Calculated properties

| crystal | case | method | remark | E_act (adsorbed reactants → TS) [eV] | TS energy relative to isolated reactants [eV] | reverse barrier from the adsorbed products [eV] |
|---|---|---|---|---|---|---|
| α-cristobalite SiO2(101) surface with 4.9 single silanol groups/nm² | reaction Zn-O-H* + AlMe3 → Zn-O-AlMe2* + CH4 (next cycle's ligand exchange; following O-H* + ZnMe2 → O-ZnMe* + CH4 and then O-ZnMe* + H2O → O-Zn(OH)* + CH4; the grafted Zn is bonded to one O and one OH of the surface), 1.63 nm² cell | r²SCAN+rVV10 | this method missed its lab check on barriers | 1.15 | -0.75 | 1.32 |